GGA-PBEsol run on erbium niobate (No. 119), -1% (001) biaxial strain finished: DOS spin polarization near EF = -100 %, maximum atom-resolved spin moment = 2.854 μB, ΔE vs. the undeformed cell = 2.289 meV per atom, half-trace of the in-plane stress tensor (compression negative) = -2.620 GPa
GGA-PBEsol run on Mg4CePtAg2 (R-3m), -1.5% uniaxial strain along [11-20], other dimensions held finished: DOS spin polarization near EF = 62.20 %, maximum atom-resolved spin moment = 0.773 μB, ΔE vs. the undeformed cell = 1.618 meV per atom, uniaxial stress σ (positive in tension) = -1.584 GPa
vdW-DF-cx run on La2FeAlO6 (P4/mmm) (remark: doubtful) finished: DOS spin polarization near EF = -75.84 %
MS2 run on NaLiFe2Bi2 (No. 99) (remark: doubtful) finished: DOS spin polarization near EF = 15.37 %
GGA-PBEsol run on Fe5Co2MnPtNi (Pm) finished: DOS spin polarization near EF = -24.14 %, maximum atom-resolved spin moment = 2.780 μB
vdW-DF-cx run on SrYCoO4 (No. 63), ordered, space group Amm2, 78% unlike pairs (remark: doubtful) finished: DOS spin polarization near EF = -29.87 %, maximum atom-resolved spin moment = 0.383 μB
GGA-PBEsol run on PdNi2 (P-3m1) (remark: doubtful) finished: DOS spin polarization near EF = -76.51 %
GGA-PBE run on FeIr2Ni (No. 123) (remark: not the ground state; doubtful) finished: DOS spin polarization near EF = 17.28 %